{"compound": "cubic GaSb", "system": "bromine replacing antimony (Br_Sb)", "method": "r2SCAN+rVV10 with HSE06 band edges", "remark": "an unsure finite-size correction; such peaks were too low in GaN", "emission peak if radiative (hole capture at charge +1) [eV]": 0.32}
{"compound": "MgAl2O4 spinel", "space_group": "Fd-3m", "system": "nickel at an interstitial site (Ni_i)", "method": "r2SCAN with HSE06 band edges", "remark": "a lower state may be missing; such peaks were too low in GaN", "emission peak if radiative (hole capture at charge +1) [eV]": 2.29}
{"compound": "luzonite-type Ga0.75Al0.25As", "system": "silver replacing gallium (Ag_Ga), alloy with an ordered atomic arrangement", "method": "r2SCAN with HSE06 band edges", "remark": "such peaks were too low in GaN", "emission peak if radiative (electron capture at charge -1) [eV]": 0.73}
{"compound": "Dy2O3", "space_group": "Ia-3", "system": "Bi on Dy's site, on the 8a site with 6 O neighbours at a mean 2.28 Å", "method": "r2SCAN with HSE06 band edges", "remark": "such peaks were too low in GaN", "emission peak if radiative (electron capture at charge +2) [eV]": 2.51}